* amorphous In-Ga-Zn oxide (In:Ga:Zn = 3:2:1), metal atom (of those within 4 Å) whose 1s level changes most at an O vacancy (charge +2): LAK ΔSCF on r²SCAN geometries (remark: not checked against measurements; a learned potential made the glass; most sites include a lasting rearrangement of the glass) site-to-site variation (1σ) in the Zn 2p core-level shift across the 9 sites where the atom in question is Zn 0.43 eV
* a-InZnO (In:Zn = 1:3), nearest metal to an H on metal at an O vacancy holding one H (charge -1; with two electrons trapped on metals): r²SCAN ΔSCF (remark: not checked against measurements; a learned potential made the glass; most sites may ionize in a larger cell; some sites aren't minima in HSE06; some sites include a lasting rearrangement of the glass; most sites are probably less stable than at charge +1) site-to-site variation (1σ) in the Zn 2p core-level shift across the 23 sites where the atom in question is Zn 0.22 eV